First-principles data

compound; symmetry; system; method; remark; average electron effective mass [m_e]; experimental value
alpha-B; -; biaxial ε∥ = +0.8%, (112̄0) plane; r²SCAN; -; 0.61; unstrained B (β-rhombohedral, R-3m): electron mass = 4.5 m_e
Sc4AlN5; I4/m; -; r²SCAN; doubtful; 0.30; -
ordered Mg₀.₅Zn₀.₅Se; R3m, no. 160; (101̄0) in-plane biaxial strain of +2.4%, no out-of-plane cell relaxation; HSE06; -; 0.16; -
polar orthorhombic ZrO₂; -; -; GGA-PBEsol; doubtful; 1.90; -
CO₂; Pbcn, no. 60; at a pressure of 1 GPa; rev-vdW-DF2; -; 0.74; -
Ba2MgS3; P-3m1; -; GLLB-SC; -; 0.48; -
ordered Sn₀.₇₅Ge₀.₂₅O₂; Pmmm, no. 47; biaxial ε∥ = +0.5%, (010) plane; mBJ; -; 0.26; -
Cu₃FrS₂; P3̄m1, no. 164; -; r²SCAN; -; 0.45; -
K2TeBr4I2; C2/m; -3% biaxial strain in the (010) plane, other dimensions held; r²SCAN; -; 0.51; -
CoZnO₂; Pmmm, no. 47; -; r²SCAN; doubtful; 2.32; -
Bi₂Si₃O₉; P6₃/m, no. 176; -; GGA-PBEsol; -; 0.83; -
C₄Br₄S₃; P1̄, no. 2; -; r2SCAN+rVV10; -; 1.39; -
ordered CuCNTe₀.₅Se₀.₅; P3m1, no. 156; -; vdW-DF3-opt1; -; 0.43; -
HfBa₂S₄; Pbam, no. 55; -; GGA-PBEsol; -; 0.49; -
SnAg₂MgS₄; I222, no. 23; -; r²SCAN; -; 0.39; -
CdHgMgS₃; P3m1, no. 156; -; LDA; -; 0.11; -
B2PAs; R3m; +2.4% biaxial strain in the (10-10) plane; WC; -; 0.30; -
TiCdCs₂O₄; I4̄, no. 82; -; r2SCAN+D3(BJ); -; 0.61; -
ordered Ga₀.₆₂₅Al₀.₃₇₅As; R3m, no. 160; -0.5% uniaxial strain parallel to [112̄0]; GGA-PBEsol; -; 0.05; -
BaCaSbH; P63mc; -; r²SCAN; doubtful; 1.00; -
In2S3; Cc; -4.5% uniaxial strain along [010]; GGA-PBEsol; -; 0.20; -
TiGe₂SiO₈; Cmmm, no. 65; -; LAK; -; 1.55; -
Ge3Bi2Te6; R-3m; +5.4% shear strain between [1-100] and [0001]; LDA; -; 0.11; -
K₃TeO₃F₃; R3, no. 146; biaxial ε∥ = +1.5%, (0001) plane; r²SCAN; -; 0.76; -
Ba3Be3As2PH3; R3; +1.6% biaxial strain in the (10-10) plane; GGA-PBEsol; doubtful; 1.25; -
Mg₂BaP₂; I4/mmm, no. 139; -; TASK; -; 0.30; -
HgCd₂Mg₃Se₆; P3m1, no. 156; at a pressure of 2 GPa; SCAN; -; 0.13; -
RuO₄; C2/c, no. 15; biaxial ε∥ = -2%, (100) plane; rev-vdW-DF2; -; 2.39; -
C6H2B2Cl2O4; P-1; -; LDA; doubtful; 2.49; -
ZnSc3AsTe4; P1; -; AK13; doubtful; 3.70; -
Si₃CS₈; C2, no. 5; -; PBEsol+D3(BJ); -; 1.00; -
C18H10Cl2; P-1; at 4 GPa; rev-vdW-DF2; doubtful; 4.21; -